P incorporated on the C sublattice (next to 6 Hf) in Hf₃NbC₄ (space group R3̄m, No. 166) (site fraction 1/16) was studied in r²SCAN, where its a equals 3.279 Å, its c-axis length equals 32.13 Å, its mean dopant-site bond length (CN = 6) equals 2.450 Å and its relative change in volume per atom equals 2.640 %.

The (010) surface of Ge₂Sc₂SeTe₄ (space group Cm, No. 8) (film thickness 11.5 Å) was studied in WC, where its calculated VBM–CBM gap equals 1.1 eV.

Within r²SCAN, a freestanding sheet of SbTaSe₄ is found to have a WF of 5.6 eV.

ScGa₂Al₃N₆ (space group C2/m, No. 12) was studied in PBE0 (remark: doubtful: it includes the strain energy of another functional's geometry), where its mixing energy relative to ScAlN₂ and GaAlN₂ in the R3̄m structure equals 5.409 meV per atom.

A neutral native Se interstitial in Be₄TeSe₃ (space group P4̄3m, No. 215) (32-atom supercell, elemental reference states) was studied in GGA-PBEsol, where its energy of formation equals 2.6 eV.

A neutral native B interstitial in B₄NP₃ (space group Pmm2, No. 25) (32-atom supercell, elemental reference states) was studied in GGA-PBE, where its energy of formation equals 1.1 eV.

A freestanding sheet of SnBiSbTe₄ (space group R3m, No. 160) (2-layer slab) was studied in GGA-PBE (remark: doubtful), where its E_vac − E_VBM equals 4.7 eV.

Within r2SCAN+rVV10, the (112̄0) surface of 6R-calcium disilicide (film thickness 5.8 Å) is found to have a WF of 3.7 eV.